Formula	Space group	Method	Result
cadmium beryllium telluride CdBeTe₂	I-42d, no. 122	r2SCAN+rVV10 shifted to the HSE06 gap	n(E ⊥ c) at 589 nm 2.95; refractive index along the c axis at 589 nm 2.85
intermetallic Mg₃Ni₂	R-3, no. 148	r2SCAN meta-GGA	Im ε_inter at ħω = 0.5 eV 91; Im ε_inter at ħω = 0.75 eV 48; Im ε_inter at ħω = 1 eV 28; Im ε_inter at ħω = 1.25 eV 27; Im ε_inter at ħω = 1.5 eV 22; Im ε_inter at ħω = 2 eV 17